DFT results

Compound, System, Method, Remark, Reaction energy of the ligand's uptake [eV]
α-AlF3(01-12) with one added AlF3 unit, "reaction AlH* + F* + SiH4(g) → AlH2* + SiH3F(g) at the added Al atom (originally bonded to 5 F), 1.92 nm² cell", RPBE//r²SCAN+rVV10, not checked against measurements; a state may be metastable, 0.90
amorphous HfO2 with 6.7×10¹⁴ F atoms/cm², "reaction Hf(hfac)* + F* + Hhfac(g) → Hf(hfac)2* + HF(g) at a top Hf atom (originally bonded to 5 F and 1 O), 1.19 nm² supercell", r²SCAN+rVV10, "not checked against measurements; a state may be metastable; crowded by its periodic images; one patch of a glass that a learned potential made; the surface is metastable, as it has a lower form", -0.21
"Al2O3(0001) (α phase, bare surface)", "reaction Al* + HCOOH(g) → Al(HCOO)* + H* (on O) at a top Al atom (originally bonded to 3 O), 1.37 nm² supercell", rev-vdW-DF2//r²SCAN+rVV10, not checked against measurements, -2.30